When the In(Ga)-H(i) associate in α-gallium mononitride (charge +1, Cs symmetry, local vibrational mode: the highest of 6, mainly a stretch of N-H) is calculated with DFT (r2SCAN), the anharmonic fundamental wavenumber (along this mode alone) is 3094 cm-1, the anharmonic first-overtone wavenumber is 6005 cm-1, the anharmonic fundamental wavenumber (with D in place of H) is 2296 cm-1, the anharmonic H/D wavenumber ratio is 1.348 and the anharmonic change of the wavenumber (from the harmonic one) is -5.4 %.
When the N(O)-H(i) associate in baddeleyite-type hafnium(IV) oxide (charge 0, at a 3-fold site of O, C1 symmetry, local vibrational mode: the highest of 2, mainly a stretch of N-H) is calculated with DFT (r2SCAN), the anharmonic fundamental wavenumber (along this mode alone) is 3244 cm-1, the anharmonic first-overtone wavenumber is 6345 cm-1, the anharmonic fundamental wavenumber (with D in place of H) is 2392 cm-1, the anharmonic H/D wavenumber ratio is 1.356 and the anharmonic change of the wavenumber (from the harmonic one) is -4.2 %.